{"compound": "germanium-III", "system": "uniaxial strain ε = +1.5% along [110]", "method": "HSE06 hybrid DFT", "remark": "doubtful: the step to a band edge, which was taken from another method's bands, may not hold here", "computed smallest direct gap [eV]": 0.621}
{"compound": "trigonal In6P5As", "space_group": "P3m1", "method": "HSE06@PBE", "computed smallest direct gap [eV]": 0.797}